Calculated properties

At the r²SCAN level, K2Rb3AuO2Te (Pmm2) shows a shear modulus (VRH average) of 10.72 GPa, a polycrystalline Young's modulus (Hill) of 27.86 GPa, an excess enthalpy over a mechanical mixture of P4/mmm K5AuO2Te and P4/mmm Rb5AuO2Te of 8.680 meV per atom, a Hill-averaged Poisson ratio of 0.299, an isotropic aggregate V_P of 3.079 km s⁻¹ and a v_t (polycrystal) of 1.649 km s⁻¹. According to PET-OMat-S (machine-learned potential), AuSnNb4C2 (#12) has a Debye temperature (elastic) of 382.3 K. At the MS0 level, Zn9Hf2Sc (#12) shows a DOS near E_F (about ±0.4 eV) of 0.599 states/eV per atom. At the r²SCAN level, FeZr3 (#123) shows a DOS near E_F (about ±0.4 eV) of 1.121 states/eV per atom, a spin polarisation in the vicinity of the Fermi level of -14.87 % and a max. atomic spin moment m_s of 1.734 μB.